Simulation summary

Task: estimate the rev-vdW-DF2 result for C2H6 adsorbed on Ir(100) (remark: this method missed its lab check).
Answer: adsorption energy (negative if bound) -0.30 eV and formation energy (against CH4(g) and H2(g)) 0.41 eV

Q: What does rev-vdW-DF2 give for atomic I adsorbed on Si-terminated tetragonal WSi$_2$(112) precovered with 4.0 N(CH$_3$)$_2$ per nm² (periodic surface cell of 1.24 square nanometres) (remark: this method missed its lab check on clean surfaces)?
A: The adsorption energy (negative if bound) is -2.54 eV and the change in adsorption energy from the clean surface (positive if weaker) is 0.21 eV.

Task: estimate the RPBE-D3//r2SCAN+rVV10 result for CoCp2 adsorbed on Ge(100)-(2×1), with one OH and one H on each dimer, and every OH on the same side of the row (0.78 intact molecules per nm²) (remark: not checked against measurements; the gap nearly closes, so it's sensitive to the cell and method).
Answer: adsorption energy (negative if bound) -0.67 eV

Q: What does r2SCAN+rVV10 give for octafluorocyclobutane adsorbed on bare GaN(10-10) (1.01 intact molecules per nm²) (remark: not checked against measurements)?
A: The adsorption energy (negative if bound) is -0.55 eV.

Task: estimate the RPBE-D3//r2SCAN+rVV10 result for atomic Cl adsorbed on hydroxylated wurtzite ZnO(0001), with 5.6 bridging OH per nm² (surface coverage 0.92 /nm²) (remark: not checked against measurements; a self-trapped state could be lower; the gap nearly closes, so it's sensitive to the cell and method; the slab has an unscreened polarization field; a bond of the surface opens).
Answer: adsorption energy (negative if bound) -2.33 eV and adsorption energy (against half a free Cl2 molecule) -1.04 eV

Task: estimate the optB88-vdW//rev-vdW-DF2 result for atomic F adsorbed on Al/Ir-terminated IrAl(110) precovered with 11.7 F per nm² (periodic surface cell of 1.02 square nanometres) (remark: the same calculation in rev-vdW-DF2 missed its lab check on clean surfaces; the surface itself rearranges; the layer rearranges into a lower form than its reference; an adsorbed state may be short-lived; the layer has a lower arrangement that the search missed; may include a further rebuilding of the surface).
Answer: adsorption energy (negative if bound) -4.52 eV and change in adsorption energy from the clean surface (positive if weaker) 0.07 eV

Q: What does r2SCAN+rVV10//rev-vdW-DF2 give for CH$_2$CNCCH adsorbed on CoSi$_2$(110) exposing both Co and Si atoms (remark: the same calculation in rev-vdW-DF2 missed its lab check)?
A: The adsorption energy (negative if bound) is -4.66 eV and the formation energy (against CH4(g), NH3(g) and H2(g)) is 5.70 eV.

Q: What does HSE06-D3//r2SCAN+rVV10 give for O$_2$(ads) on freestanding ML-MoSe$_2$ (0.66 intact molecules per nm²) (remark: not checked against measurements; at best metastable, as a reacted form is lower in r2SCAN+rVV10)?
A: The adsorption energy (negative if bound) is -0.11 eV.